Calculated properties

According to r2SCAN ΔSCF, an In atom (with a share of the trapped electrons; neighbours O at 2.16, 2.18 and 2.19 Å; nearest metal Ga at 3.07 Å; 2.86 Å from the defect) at interstitial H (charge -1; as a hydroxyl; nearest metals Zn at 2.4 Å, In at 2.7 Å, Zn at 2.8 Å, In at 2.9 Å and In at 2.9 Å) in amorphous InGaZnO₄ with a low mass density of 5.24 g cm⁻³ (remark: not checked against measurements; a learned potential made the glass; it may ionize in a larger cell; metals trap two of the electrons, and in HSE06 such forms are almost never as stable as charge +1; without the cell's charged background, about 0.2 eV higher per unit of positive charge) has an In 3d core-level binding energy shift relative to the In average in the defect-free film of -1.24 eV. According to HSE06 ΔSCF on r2SCAN geometries, a gallium-on-indium substitution (Ga_{In}) in bixbyite In₂O₃ (charge 0, on the In site with 6 O at 2.18 Å, atom: In with 6 O at 2.18 to 2.20 Å, 5.1 Å from the defect) (remark: such values missed their lab check, which had only other elements) has a ΔE_B(In 3d) relative to the same site in the perfect lattice of 0.03 eV and a ΔE_B(In 3d) relative to the perfect-crystal In site average of -0.01 eV.